* monoclinic HfO2 (P21/c), Tc on Hf's site, charge -2, spin 1/2, about C1 symmetry, nucleus: Hf with 7 O at 2.03 to 2.27 Å, 3.13 Å from the atom with the most spin: r²SCAN on HSE06 geometries (remark: hardly checked against measurements for such a metal; the isotropic part lacks core polarization) Hf-177 isotropic HFCC 11.2 MHz, ¹⁷⁷Hf anisotropic hyperfine parameter b (A∥ = a + 2b) -0.17 MHz